Calculated properties

formula, case, theory, remark, result
Ga vacancy holding 2 added H near the Al2O3-on-GaN(0001) interface, "distance from interface 1 3.4 Å, within GaN, (0001) Ga-face in contact with Al2O3", r²SCAN, one site in one model; the defect moves or rebonds away from this site; includes a wider rearrangement of the stack; not checked against measurements, "total binding energy with respect to 2 isolated H atoms (positive = stable), with the charge state held at +4 7.41 eV; total binding energy with respect to 2 isolated H atoms (positive = stable), with the charge state held at +3 7.51 eV; total binding energy with respect to 2 isolated H atoms (positive = stable), with the charge state held at +2 7.96 eV; total binding energy with respect to 2 isolated H atoms (positive = stable), with the charge state held at +1 9.21 eV; binding energy of 2 H atoms with respect to free atoms, positive for bound, Fermi level at the GaN valence-band edge 7.51 eV; energy gained on binding 2 isolated hydrogen atoms, Fermi level at mid-gap of GaN 9.67 eV"
V_O + 2 H near the a-HfO2/a-SiO2 interface, "z = 2.7 Å into amorphous HfO2, with z = 0 at interface 1", r²SCAN, one site in one model; not checked against measurements, "total binding energy with respect to 2 isolated H atoms (positive = stable), with the charge state held at +1 4.37 eV; total binding energy with respect to 2 isolated H atoms (positive = stable), with the charge state held at 0 6.09 eV; passivation energy gain relative to 2 free H atoms (positive = bound), for the Fermi level at EC in a-HfO2 6.85 eV"
Si vacancy with added 2 H near the interface of HfO2/SiO2 on Si(001), "3.0 Å below the upper SiO2/Si(001) interface (interface 1), in the Si", r²SCAN, one site in one model; a nearby site is lower; a lower state of another sort isn't counted; not checked against measurements, "total binding energy with respect to 2 isolated H atoms (positive = stable), with the charge state held at +1 6.28 eV; total binding energy with respect to 2 isolated H atoms (positive = stable), with the charge state held at 0 6.53 eV; total binding energy with respect to 2 isolated H atoms (positive = stable), with the charge state held at -1 6.14 eV; energy gained on binding 2 isolated hydrogen atoms, Fermi level at the VBM of Si 6.48 eV; binding energy relative to 2 free H atoms (positive if bound), Fermi level at mid-gap of Si 6.50 eV"
O vacancy with 2 H atoms added near the interface between amorphous SiO2 and monolayer MoS2, "z = 1.8 Å into amorphous SiO2, with z = 0 at interface 1", r2SCAN+rVV10, one site in one model; not checked against measurements, "total binding energy with respect to 2 isolated H atoms (positive = stable), with the charge state held at 0 6.43 eV; binding energy (positive if bound) relative to 2 free H atoms (Fermi level at mid-gap of monolayer MoS2) 6.43 eV; binding energy (positive if bound) relative to 2 free H atoms (Fermi level at the CBM of monolayer MoS2) 6.43 eV"
an O vacancy with added 2 H near the interface of amorphous Al2O3 on β-Ga2O3(-201), 0.7 Å into the amorphous Al2O3 from interface 2, r²SCAN, one site in one model; not checked against measurements, binding energy (positive if bound) relative to 2 free H atoms (Fermi level at the CBM of β-Ga2O3) 4.51 eV
V_O + 2 H near the a-SiO2/a-InGaZnO4 interface, "z = 2.2 Å into amorphous InGaZnO4, with z = 0 at interface 2", HISS, one site in one model; the defect moves or rebonds away from this site; an unsure charge correction; a lower structure may be missing; the passivant doesn't stay bonded at the defect; a nearby site is lower; a lower state of another sort isn't counted; includes a wider rearrangement of the stack; not checked against measurements, "−ΔE for the capture of 2 free H atoms, EF at the VBM of a-InGaZnO4 11.96 eV; E_bind(2 H) referenced to free atoms, positive for binding, at EF = midgap of a-InGaZnO4 8.41 eV"
a Si vacancy with added 2 H near the interface of Si3N4 on Si(001), 1.2 Å into the Si from interface 1, HISS, one site in one model; includes a wider rearrangement of the stack; the carrier is trapped on other atoms nearby; not checked against measurements, "total binding energy with respect to 2 isolated H atoms (positive = stable), with the charge state held at -1 5.26 eV; total binding energy with respect to 2 isolated H atoms (positive = stable), with the charge state held at -2 4.77 eV; binding energy relative to 2 free H atoms (positive if bound), Fermi level at mid-gap of Si 6.74 eV; energy gained on binding 2 isolated hydrogen atoms, Fermi level at the CBM of Si 5.99 eV"
complex of one nitrogen vacancy and 2 hydrogen atoms near the interface of Si3N4 on the polar surfaces of Al0.25Ga0.75N, 1.2 Å into the a-Si3N4 layer from interface 1 with the (0001) metal face of Al0.25Ga0.75N, r²SCAN, one site in one model; the defect moves or rebonds away from this site; not checked against measurements, "total binding energy with respect to 2 isolated H atoms (positive = stable), with the charge state held at +3 6.50 eV; binding energy of 2 H atoms with respect to free atoms, positive for bound, Fermi level at the Al0.25Ga0.75N valence-band edge 6.50 eV"
an O vacancy with added 2 H near the interface of SiO2 on Si(001) (model 3), 5.6 Å into the amorphous SiO2 from interface 1, HISS, one site in one model; includes a wider rearrangement of the stack; the passivant doesn't stay bonded at the defect; its depth differs with its charge; not checked against measurements, "total binding energy with respect to 2 isolated H atoms (positive = stable), with the charge state held at +2 3.34 eV"
V_O + 2H defect close to the orthorhombic Hf0.5Zr0.5O2(100)/amorphous SiO2 interface, within orthorhombic-phase Hf0.5Zr0.5O2 at a distance of 1.8 Å from interface 1, HISS, one site in one model; the defect moves or rebonds away from this site; the passivant doesn't stay bonded at the defect; not checked against measurements, binding energy (positive if bound) relative to 2 free H atoms (Fermi level at the VBM of orthorhombic Hf0.5Zr0.5O2) 11.50 eV; binding energy (positive if bound) relative to 2 free H atoms (Fermi level at mid-gap of orthorhombic Hf0.5Zr0.5O2) 5.05 eV
(V_N + 2H) defect near the interface of Al2SiO5 with the GaN(0001) substrate, "distance from interface 1 1.5 Å, within GaN, (0001) Ga-face in contact with Al2SiO5", HISS, one site in one model; the defect moves or rebonds away from this site; includes a wider rearrangement of the stack; the passivant doesn't stay bonded at the defect; an unsure charge correction; not checked against measurements, "binding energy of 2 H atoms with respect to free atoms, positive for bound, Fermi level at the GaN valence-band edge 7.15 eV"